Task: estimate the r²SCAN+rVV10 result for Cs₃Rb₃SrI₈ in No. 166.
Answer: computed lowest direct bandgap including spin-orbit interaction 4.19 eV